When an O vacancy in amorphous In-Ga-Sn-Zn oxide (In:Ga:Sn:Zn = 2:1:1:2) (24 sampled sites that can trap electrons, Fermi level at the conduction band minimum) is calculated with hybrid DFT (HSE06) (remark: a learned potential made the glass; not checked against measurements), the percentage of sites with q = +2 as the lowest-energy charge state is 88 % and the percentage of sites with q = 0 as the lowest-energy charge state is 12 %.